copper tin oxide CuSnO2 [No. 99]
functional: DFT (LDA)
remark: doubtful
near-Fermi-level density of states (DOS, window half-width ≈ 0.2 eV): 0.408 states/eV per atom
mean carrier speed at the Fermi energy: 3.453 10⁵ m/s

Ag-Cd compound Ag2Cd [No. 139], -0.75% biaxial strain in the (001) plane
functional: vdW-DF-cx
near-Fermi-level density of states (DOS, window half-width ≈ 0.2 eV): 0.286 states/eV per atom
ΔE vs. the undeformed cell: 0.835 meV per atom
average in-plane stress (σxx + σyy)/2 (tensile > 0): -0.748 GPa

Nb6SiAs [No. 200], on the lattice of V6SiAs
functional: revPBE
near-Fermi-level density of states (DOS, window half-width ≈ 0.2 eV): 0.804 states/eV per atom

NbWO4 [I-4m2], +1.6% biaxial strain in the (001) plane
functional: DFT-PBE
near-Fermi-level density of states (DOS, window half-width ≈ 0.2 eV): 0.269 states/eV per atom
ΔE vs. the undeformed cell: 12.64 meV per atom
average in-plane stress (σxx + σyy)/2 (tensile > 0): 10.94 GPa

tantalum phosphide TaP [No. 187]
functional: DFT-PBE
near-Fermi-level density of states (DOS, window half-width ≈ 0.2 eV): 0.152 states/eV per atom
mean carrier speed at the Fermi energy: 4.093 10⁵ m/s

W2Ag [Fmmm], +1.5% uniaxial strain along [100], other dimensions held
functional: PBE+SOC
near-Fermi-level density of states (DOS, window half-width ≈ 0.2 eV): 0.690 states/eV per atom
mean carrier speed at the Fermi energy: 4.755 10⁵ m/s

titanium molybdenum carbide TiMoC [No. 156], +0.5% uniaxial strain along [0001]
functional: TPSS
near-Fermi-level density of states (DOS, window half-width ≈ 0.2 eV): 0.547 states/eV per atom
mean carrier speed at the Fermi energy: 2.019 10⁵ m/s

TiTaW6 [Pmmm], +1.6% biaxial strain in the (001) plane, other dimensions held
functional: WC
near-Fermi-level density of states (DOS, window half-width ≈ 0.2 eV): 0.535 states/eV per atom